DFT results

crystal  symmetry  method  mean Bader atomic volume of lanthanum [Å^3]  mean Bader atomic volume of magnesium [Å^3]  mean Bader atomic volume of nickel [Å^3]  mean Bader atomic volume of ruthenium [Å^3]
La2Mg4NiRu  Amm2  r²SCAN  26.6  12.6  35.4  42.5